Calculated properties

C1 N4 Si2 in Aea2, No. 41, As substituting for C (As$_{C}$), using elemental reference phases for the atomic chemical potentials
functional: rev-vdW-DF2 with HSE06 band edges
remark: not converged with the cell's size; not checked against measurements
midgap formation energy: 1.98 eV
stable charge state q at midgap E$_F$: -1 e